Calculated properties

Q: What does r2SCAN on HSE06 geometries give for the In-Ag pair (In_Zn–Ag_Zn) in wurtzite zinc(II) oxide (charge +1, spin 1/2, about C1 symmetry, nucleus: Zn with 4 O at 1.95 to 1.99 Å, 3.05 Å from the atom with the most spin) (remark: the isotropic part lacks core polarization)?
A: The isotropic ⁶⁷Zn hyperfine coupling a is -7.27 MHz and the axial ⁶⁷Zn hyperfine coupling b (A∥ = a + 2b) is 1.19 MHz.